Computed values

Compound & Symmetry & Theory & Remark & net magnetization [Bohr magnetons per atom] \\
\hline
rhombohedral yttrium oxychloride & - & HSE06+D3 & - & 0.00 \\
Sr$_{2}$Be$_{2}$RuO$_{7}$ & P$\bar{4}$2$_{1}$m, no. 113 & DFT-r2SCAN & - & 0.00 \\
Mg2HfO4 & Imma & DFT-r2SCAN & - & 0.00 \\
DyRhSn & P$\bar{6}$2m, no. 189 & DFT-PBE & 4f moments left out & 0.00 \\
SrLaCrO4 & I4mm & r²SCAN+U & - & 0.00 \\
Cs$_{2}$GaH$_{4}$I & I$\bar{4}$2m, no. 121 & DFT-r2SCAN & - & 0.00 \\
Lu$_{2}$Ni$_{2}$Ge & Immm, no. 71 & DFT-r2SCAN & - & 0.00 \\
KBe(CO$_{3}$)F & P3c1, no. 158 & DFT-HSE06 & - & 0.00 \\
RbZn2(BO3)Cl2 & R32 & r²SCAN+rVV10 & - & 0.00 \\
K$_{2}$NiBr$_{6}$ & P4/mnc, no. 128 & r²SCAN+rVV10 & - & 0.00 \\
LiBaBi & Pnma, no. 62 & DFT-PBE & - & 0.00 \\
FrFeSn$_{2}$O$_{6}$ & P$\bar{1}$, no. 2 & r²SCAN+U & - & 0.00 \\
KCrVF$_{6}$ & F$\bar{4}$3m, no. 216 & r²SCAN+U & - & 0.00 \\
Ca$_{2}$NbN$_{2}$ & R3m, no. 160 & r²SCAN+rVV10 & - & 0.00 \\
Mn$_{6}$Au$_{2}$Sn & P4/mmm, no. 123 & DFT-r2SCAN & - & 0.47 \\
Ba2FeRhO6 & R-3m & DFT-r2SCAN & - & 0.50 \\
molybdenum pentafluoride & C2/m, no. 12 & r²SCAN+U & - & 0.00 \\
ScAl3C2O2 & P3m1 & r²SCAN+rVV10 & - & 0.00 \\
La(CN2)Cl & Pnma & DFT-r2SCAN & - & 0.00 \\
Na5Fe3O8 & P43212 & r²SCAN+U & - & 0.00 \\
GdWB$_{2}$ & C2/m, no. 12 & DFT-r2SCAN & - & 1.79 \\
Li$_{12}$O$_{5}$N$_{2}$ & Pmmm, no. 47 & DFT-r2SCAN & - & 0.00 \\
Cs$_{9}$Cr$_{7}$O$_{24}$ & R3, no. 146 & r²SCAN+U & the magnetic order is undecided & 0.07 \\
HgCdTe2 & I-42d & r²SCAN+rVV10 & - & 0.00 \\
NiBeP & Pnma, no. 62 & DFT-PBE & - & 0.00 \\
ZrNi4B2 & P42/mnm & DFT-r2SCAN & - & 0.00 \\
RbP$_{3}$O$_{8}$ & C2, no. 5 & DFT-r2SCAN & - & 0.00 \\
Na$_{2}$Mn$_{2}$OS$_{2}$ & I4/mmm, no. 139 & DFT-r2SCAN & - & 0.00 \\
PbMg(TeO$_{3}$)$_{2}$ & P3m1, no. 156 & DFT-r2SCAN & - & 0.00 \\
Ge$_{2}$SeS$_{3}$ & Pc, no. 7 & DFT-r2SCAN & - & 0.00 \\
Cs$_{2}$MgTeS & Ima2, no. 46 & HSEsol & - & 0.00 \\
SmAuGe & P63mc & DFT-PBE & 4f moments left out & 0.00 \\